Calculated properties

HfTi2GeC4 (P3m1) by BEEF-vdW (remark: doubtful) → mh* (harmonic average over directions) 1.618 m₀
InAlGa2TeSe3 (Cm) by rVV10 (remark: doubtful: the gap is so narrow that the bands may be inverted) → mh* (harmonic average over directions) 0.190 m₀
MgBeGe2AsP3 (P1) by r2SCAN meta-GGA → mh* (harmonic average over directions) 0.299 m₀, VRH shear modulus G 45.54 GPa, Hill Young's modulus EH 114.0 GPa, highest Gamma-point phonon wavenumber of the calculated cell 518.9 cm-1, enthalpy of mixing ΔH_mix from the I-4 end members MgBeGe2P4 and MgBeGe2As4 2.611 meV/atom, Poisson's ratio (Hill) 0.251
MgY2SiN4 (I-42m) by rMGGAC → mh* (harmonic average over directions) 1.689 m₀
ordered Zn0.5Cd0.25Hg0.25S (P-42m) by GLLB-SC → mh* (harmonic average over directions) 0.344 m₀
KLi2Sb (R3m) by HSE06 hybrid DFT (remark: doubtful) → mh* (harmonic average over directions) 0.402 m₀
GdGa3O6 (R3) by DFT (PBEsol) (remark: doubtful) → mh* (harmonic average over directions) 3.044 m₀
Lu2OSeF2 (R-3m) by DFT (PBEsol) → mh* (harmonic average over directions) 0.592 m₀, VRH shear modulus G 58.79 GPa, Hill Young's modulus EH 152.1 GPa, C11 207.5 GPa, C12 109.7 GPa